Calculated properties

tetragonal ScGe₂TaO₈ in I4̄m2, S substitutional on O (SO) (site 1 of 2), 1-in-32 replacement by DD-PBE0 → calculated width of the largest electronic gap close to EF 4.942 eV, calculated ε(lowest unoccupied) − ε(highest occupied) 4.942 eV
Ca4Ag16BiSb3 in P-43m by hybrid DFT (HSE06) → average DOS within approximately ±0.4 eV of the Fermi level 0.323 states/eV per atom, alloy formation enthalpy from the F4̄3m parent compounds CaAg₄Bi and CaAg₄Sb -0.952 meV atom⁻¹
Nb15ReRh16 in I4/mmm by MS0 → average DOS within approximately ±0.4 eV of the Fermi level 0.741 states/eV per atom
Hf4MoPd3 in P4/mmm by DFT (r2SCAN) → average DOS within approximately ±0.4 eV of the Fermi level 0.814 states/eV per atom
rhombohedral Al₉Mg₅ in R3̄m, Pb substitutional on Al (PbAl) (site 1 of 3), 1-in-36 replacement by SG4 → average DOS within approximately ±0.4 eV of the Fermi level 0.414 states/eV per atom
Zr3W3N4 in C2, (100) surface, 15.7 Å film by HSE12s (remark: doubtful: it includes the strain energy of another functional's geometry) → specific surface energy 2.11 J m⁻²
La2YSb2 in P4/mbm, Sn substituting for Sb, 1 in 16 by SG4 → average DOS within approximately ±0.4 eV of the Fermi level 0.907 states/eV per atom
orthorhombic Ga₆In₆As₁₁P in Amm2 by hybrid DFT (HSE06) → D_calc 5.085 g/cm³, mean NN distance 2.500 Å, cell length a 12.55 Å, lattice parameter b 10.19 Å, unit-cell edge length c 10.02 Å, mean bond length at the P site for 4-fold coordination 2.422 Å
monoclinic Al₃Ga₅N₇P in Cm, Sn substitutional on Al (SnAl) (site 2 of 3), 1-in-6 replacement by r2SCAN+rVV10 → calculated ε(lowest unoccupied) − ε(highest occupied) 0.000 eV
tetragonal UNI in P4/nmm by HISS (remark: doubtful) → calculated energy band gap 2.33 eV
CsBi2F7 in Cmmm, (100) surface, 7.3 Å film by DFT (r2SCAN) → specific surface energy 0.29 J m⁻²
tetragonal MgCa₄Ba in P4/mmm, Sn substitutional on Mg (SnMg), 1-in-4 replacement by DFT (PBEsol) → average DOS within approximately ±0.4 eV of the Fermi level 1.164 states/eV per atom
monoclinic cesium tetrafluoroaurate(III) (CsAuF₄) in C2/m, Pt substitutional on Au (PtAu) (site 2 of 2), 1-in-4 replacement by DD-r2SCANH (remark: doubtful) → calculated width of the largest electronic gap close to EF 5.190 eV
tetragonal Ga₃Mn(100) surface in P4₂/mnm, 15.4 Å thick film by DFT (r2SCAN) (remark: doubtful) → average DOS within approximately ±0.2 eV of the Fermi level 0.309 states/eV per atom, spin polarisation of the electronic states near the Fermi level 19.12 %, largest on-site spin moment 4.167 μB
CuAg3Zn2Si2S8 in P1 by DFT (r2SCAN) → E_form -0.62 eV/atom
trigonal HfZnN₂(112̄0) surface in P3m1, 4.8 Å thick film by vdW-DF2 (remark: doubtful: it includes the strain energy of another functional's geometry) → specific surface energy 1.61 J m⁻²